Simulation summary

YAgSnTe3 [P21/m]
functional: r2SCAN+rVV10
E_form: -0.77 eV per atom

Au3Sn2Bi [P21/m]
functional: r²SCAN
E_form: -0.05 eV per atom

CsLi2TeI [I4mm]
functional: r2SCAN+rVV10
E_form: -1.37 eV per atom

Ca2Pd3GeSi4 [P-4m2]
functional: r²SCAN
E_form: -0.62 eV per atom

La3YCo2 [C2/m]
functional: r²SCAN
E_form: 0.05 eV per atom

La2Pd4ZnSn3 [P-4m2]
functional: r²SCAN
E_form: -0.82 eV per atom

NaPtIrO6 [P-31c]
functional: r²SCAN
E_form: -0.81 eV per atom

YCr4C4 [I4/m]
functional: r²SCAN
E_form: -0.18 eV per atom

Cs4U3Mo3O20 [P1]
functional: r²SCAN
E_form: -2.70 eV per atom

BaIrInGe [P4/nmm]
functional: r²SCAN
E_form: -0.59 eV per atom

V9Mn2 [C2/m]
functional: r²SCAN
E_form: -0.07 eV per atom

TaOBrCl2 [C2/m]
functional: r2SCAN+rVV10
E_form: -1.94 eV per atom

UTiBr6 [C2/m]
functional: r2SCAN+U+rVV10
E_form: -1.53 eV per atom

BaFeI4 [I4122]
functional: r2SCAN+U+rVV10
E_form: -1.18 eV per atom

Sr4AuN [I41/a]
functional: r²SCAN
E_form: -0.54 eV per atom

PbReO4I [Pmn21]
functional: r²SCAN
E_form: -1.52 eV per atom

YPtGe [P-6m2]
functional: r²SCAN
E_form: -1.19 eV per atom

C21H15FO2 [P21]
functional: r2SCAN+rVV10
E_form: -0.13 eV per atom

SrCa2 [P4/nmm]
functional: r²SCAN
E_form: 0.01 eV per atom

Ba3Bi2F [Cmcm]
functional: r2SCAN+rVV10
E_form: -1.90 eV per atom

Ca2Rh3PtSb4 [P-4m2]
functional: r²SCAN
E_form: -0.73 eV per atom

SrCaRhCu [Amm2]
functional: r²SCAN
E_form: -0.21 eV per atom

ZrRh4Zn2Al [P4/mmm]
functional: r²SCAN
E_form: -0.86 eV per atom

ScHf5N3 [C2/m]
functional: r²SCAN
E_form: -1.35 eV per atom

beta-Sr2CrO4
functional: r2SCAN+U
E_form: -2.80 eV per atom

BaLaMg2 [Pmm2]
functional: r²SCAN
E_form: -0.03 eV per atom

RbHgAuS2 [P2/c]
functional: r2SCAN+rVV10
E_form: -0.60 eV per atom

C19H10ClNO4 [Cc]
functional: r2SCAN+rVV10
E_form: -0.17 eV per atom

MnFeRhGa [P-4m2]
functional: r²SCAN
E_form: -0.32 eV per atom

Ba2ScAlS5 [Cmc21]
functional: r2SCAN+rVV10
E_form: -2.13 eV per atom

Na3Eu3AlP4 [P63mc]
functional: r²SCAN
E_form: -1.01 eV per atom

TiAuGa2 [P4/mmm]
functional: r²SCAN
E_form: -0.42 eV per atom